Simulation summary

Calculations on the reaction NiCl2* → NiCl* + Cl* on Ni-terminated δ-Ni2Si(100) (axes b < a < c) precovered with 5.7 Cl per nm² (in-plane cell area 1.05 nm²) with harmonic transition-state theory on rev-vdW-DF2 (remark: this method missed its lab check on clean surfaces' barriers; an adsorbed state may be short-lived; the saddle has no imaginary mode on a rigid slab) yield a log10 of the backward rate constant in s⁻¹ (300 °C, per site at unit coverages) of 5.2.

Calculations on gaseous C24H54Ge3O3 (SMILES C[C](C)(C)[Ge]1([C](C)(C)C)[O][Ge]([C](C)(C)C)([C](C)(C)C)[O][Ge]([C](C)(C)C)([C](C)(C)C)[O]1) (derived from a hypothetical crystal (space group R-3c, 2 formula units per primitive cell) with the packing of the Si analogue) with rev-vdW-DF2 yield a dipole moment of 0.02 D, a mean Ge-O bond length of 1.807 Å and a mean Ge-C bond length of 2.014 Å.

Calculations on N at the [1-10]-tilt Σ3 (112) coherent twin boundary in body-centered cubic W (interstitial solute, areal density 2.71 nm⁻²) with PBEsol + SOC + Landauer transport (remark: the same calculation in r2SCAN missed its lab check on pure metals' clean boundaries; may not be converged) yield a specific resistance added to the clean boundary's of 0.13 fΩ m², a specific resistance of 1.32 fΩ m², a mean electron reflection probability of 50.8 % and a Landauer conductance per area of 0.3839 ×10¹⁵ S/m².

With r2SCAN ΔSCF on HSE06 geometries, we obtain for an O atom (bonded to 1 Ga at 1.84 Å and 3 Zn at 2.01 to 2.13 Å; 3.0 Å from the defect's centre; 4.0 Å into the amorphous InGaZn4O7 from the interface) at an O vacancy with added 2 F (charge 0; 1.3 Å into the amorphous InGaZn4O7 from the interface) in a stack of amorphous InGaZn4O7 capped with amorphous HfO2 (remark: atoms' shifts narrowly missed their lab check; one small model of the interface) a core-level O 1s binding-energy shift (relative to the mean line inside the amorphous InGaZn4O7 without the defect) of -0.10 eV.

With HSE06, we obtain for Al on Zn's site with added H near the interface of amorphous Al2O3 on ZnO(11-20) (2.3 Å deep in ZnO, measured from interface 1) (remark: one site in one model; not checked against measurements) a passivation reaction energy (negative if exothermic) exchanging atoms with H2 molecules (Fermi level at mid-gap of ZnO) of -0.82 eV.

With GGA-PBEsol, we obtain for polar orthorhombic (Pca21) HfO2 with Al on 3.12% of the cation sites and H on 1.56% of the anion sites (zero stress, single Hf31AlO63H SQS cell, homogeneous polarization switching with polar and spacer layers interchanged) (remark: not checked against measurements) an energy of the reversed state relative to the start, with the dopants left in place of 16.8 meV per formula unit and a spontaneous polarization (half the charge switched along c) of 51.8 μC/cm².

Calculations on an ordered monolayer of the thiol C8H18S (R-SH → RS* + ½ H2, R = octyl) on bare Al(111) (4.15 molecules per nm², 2 per cell) with rev-vdW-DF2 (remark: not checked against measurements) yield a work function of the uncoated surface of 4.23 eV.

With r2SCAN+rVV10, we obtain for the ligand transfer F* + SiCl4 → Cl* + SiFCl3, which hands Cl to a top In atom (originally bonded to 3 O and 3 F) on fluorinated (111) surface of cubic bixbyite In2O3, 3.4 F atoms/nm² (surface area of 1.78 nm² per cell) (remark: not checked against measurements; the reagent may bind far more strongly at the surface's O) an adsorption energy before reaction (negative if bound) of -0.50 eV.

Calculations on a gold–antimony defect pair (Au(Si)–Sb(Si)) in elemental silicon (charge 0, spin 1, about C3v symmetry, nucleus: Si with 4 Si at 2.35 to 2.37 Å, 3.83 Å from the atom with the most spin, mean of 6 alike) with r2SCAN on HSE06 geometries (remark: the ground state is unsure; the isotropic part lacks core polarization) yield an isotropic ²⁹Si hyperfine coupling a of -9.27 MHz and an axial ²⁹Si hyperfine coupling b (A∥ = a + 2b) of -1.97 MHz.

With DD-PBE0 on HSE06 geometries, we obtain for a substitutional nickel impurity at the germanium site in rutile germanium oxide (space group P4_2/mnm, #136) (charge -2, spin 1, about D2h symmetry, nucleus: O with 3 Ge at 1.86 to 1.90 Å, 4.38 Å from the atom with the most spin, mean of 2 alike) an isotropic ¹⁷O hyperfine coupling a of -4.29 MHz, an axial ¹⁷O hyperfine coupling b (A∥ = a + 2b) of -0.35 MHz, a quadrupole coupling eQVzz/h of ¹⁷O of 7.69 MHz and a net spin on the atom (in its Voronoi cell) of 0.003 electrons.

With ωB97M-V without VV10//ωB97X-D3(BJ), we obtain for gaseous SbMe2(OiPr) (name: isopropoxodimethylantimony) a dipole moment of 0.99 D.

Calculations on an O atom (bonded to 1 In, 1 Ga and 2 Zn; to 1 Ga and 2 Zn without the defect; 2.92 Å from the defect) at an O vacancy (charge +2; the missing O was bonded to 1 Ga and 2 Zn; nearest metals Zn at 2.0 Å, Ga at 2.4 Å, Zn at 2.7 Å, Zn at 2.8 Å and Ga at 3.3 Å) in amorphous mixed oxide of indium, gallium and zinc in the atomic proportions 2:1:3 with HSE06 on r2SCAN geometries (remark: such values missed their lab check; a learned potential made the glass; includes a lasting rearrangement of the glass) yield a quadrupole coupling C_Q of ¹⁷O of -2.24 MHz.